Calculated properties

An O atom (neighbours Zn at 1.77 Å (which has 2 O), Zn at 1.91 Å (4 O), Zn at 1.92 Å (4 O); 3.07 Å from the defect) at an O vacancy (charge +2; the missing O was bonded to 1 Ga and 2 Zn; nearest metals Ga at 1.8 Å, Zn at 2.1 Å, Zn at 2.5 Å, Zn at 3.2 Å and Zn at 3.6 Å) in amorphous Ga-Zn oxide (Ga:Zn = 1:5) (1 eV broadening, energy scale calibrated to ZnO's measured peak) was studied in r2SCAN with a full core hole (remark: such values missed their lab check; a learned potential made the glass), where its O K-edge absorption onset at a cross section of 0.25 Mb equals 531.23 eV, its center of gravity of the O K-edge absorption from 528 to 548 eV equals 538.85 eV, its O K-edge XAS peak position (1st of 4 peaks) equals 533.2 eV, its E_peak (O K-edge XAS, 2nd of 4 peaks) equals 537.0 eV, its position of the 3rd of 4 oxygen K-edge X-ray absorption peaks equals 545.2 eV and its O K-edge NEXAFS peak position (4th of 4) equals 547.4 eV.